PBEsol run on Al6NP4As (P3m1), at 4 GPa finished: V/N = 18.4 Å³/atom